DFT results

formula & space group & method & density of states within about 0.2 eV of the Fermi energy [states/eV per atom] & average Fermi velocity [10⁵ m/s] \\
\hline
indium tin arsenide (InSnAs) & I4mm & DFT-r2SCAN & 0.462 & 9.716 \\